Computed values

Ca2Pt7GaSi3 (I-4m2), lanthanum at the calcium position (LaCa), site fraction 1/4
functional: GGA-PBEsol
substitution energy: -0.49 eV

AgSn2As3 (Cc)
functional: PET-MAD-S 1.6 (machine-learned potential)
volume: 27.9 Å³/atom

Hg2Zn6S6TeSe (Pm)
functional: GGA-PBEsol
mean distance from Te to its 4 nearest neighbours: 2.694 Å
mean distance from Se to its 4 nearest neighbours: 2.583 Å

In3GaPAs3 (Cm), (010) facet, 6.3 Å thick
functional: GGA-PBEsol
electron affinity: 4.66 eV

YFe4Sn6, (001)-oriented film, ~9 Å thick, indexed on the ordered crystal's axes
functional: LDA
density of states within about 0.2 eV of the Fermi level: 0.847 states/eV per atom
spin polarisation near the Fermi level: -32.17 %
largest spin moment on one atom: 1.663 μB

SnHfGe2O7 (C2), gallium at the germanium position (GaGe), 25% Ga doping
functional: r²SCAN
net spin moment of the cell: 1 μB
largest spin moment on one atom: 0.218 μB

Au5In (P2/m), (110) facet, 8.5 Å thick
functional: r²SCAN+D3(BJ)+SOC
remark: doubtful: the cells may differ in a second way, such as a distortion that only some of them made, so their differences needn't come from the stated change
work function: 4.76 eV

FeIr5 (Cm)
functional: PBEsol+DMFT
largest lasting moment of a d shell in the paramagnet: 1.917 μB
largest instantaneous moment of a d shell: 2.487 μB
mass enhancement of the quasiparticles: 2.146

MgCN2 (R-3m), Cd substituting for Mg, 1 in 8
functional: GGA-PBEsol
substitution energy: 3.06 eV

Cu2HgSiS2TeSe (P1)
functional: GGA-PBEsol
energy of mixing from Cu2HgSiS2Se2 and Cu2HgSiS2Te2 in the C2 structure: 6.140 meV/atom

Ba2MgB2S6 (C2/m), (100) facet, 5.0 Å thick
functional: HSE
electron affinity: 1.67 eV

Hf2TiRh3 (P4/mmm)
functional: r²SCAN
density of states within about 0.2 eV of the Fermi level: 0.911 states/eV per atom

Pd4Au3Sn2 (C2/m), (010) surface, 6.2 Å film
functional: GGA-PBEsol
work function: 4.77 eV

Pt4Ni3 (R3), neutral platinum on the nickel site (PtNi), calculated in a cell of 28 atoms
functional: r²SCAN
mean outward shift of the defect site's first shell of neighbours: 0.034 Å
largest shift of a host atom: 0.099 Å

IrCoGa2 (P4/mmm), (110) facet, 8.3 Å thick
functional: GGA-PBEsol
surface energy: 1.58 J/m2

Hf3Mn2Pd (P4/mmm)
functional: r²SCAN
volume: 16.3 Å³/atom